DFT results

Cs3F8V (space group P63mc); r2SCAN+U; ΔH_f -2.95 eV atom⁻¹
BaCdS2 (space group Pnma); DFT (r2SCAN); ΔH_f -1.62 eV atom⁻¹
KPb4S5 (space group C2/m); r2SCAN+rVV10; ΔH_f -0.74 eV atom⁻¹
Ir2Si3 (space group P63/mmc); DFT (r2SCAN); ΔH_f -0.57 eV atom⁻¹